[HSE06] bixbyite In2O3 [Ia-3], Ga on In's site next to Mo on In's site, charge +1, spin 1, on the In site with 6 O at a mean 2.18 Å and the In site with 6 O at a mean 2.19 Å, about C1 symmetry, nucleus: In with 6 O at 2.13 to 2.26 Å, 3.38 Å from the atom with the most spin: quadrupole coupling eQVzz/h of ¹¹⁵In = 127 MHz, field-gradient asymmetry η = 0.77, net spin on the atom (in its Voronoi cell) = 0.009 electrons, net s spin on the atom (in its PAW sphere) = 0.008 electrons, net p spin on the atom (in its PAW sphere) = 0.003 electrons